DFT results

Rb2Ba22Si8O39 (space group P2/m) by DFT-r2SCAN -> density 5.59 g/cm³, energy above competing phases 12 meV/atom, cohesive energy 5.82 eV/atom
MoCrAl3Si (space group P2/c) by DFT-r2SCAN -> shear modulus 80 GPa, Young's modulus 200 GPa
PtPb2Bi2 (space group P4bm) by r2SCAN+rVV10 -> density 12.42 g/cm³, cohesive energy 3.62 eV/atom, states at Fermi level 0.50 per eV per atom
HfAu2 (space group I4/mmm) by DFT-r2SCAN -> formation energy -0.60 eV/atom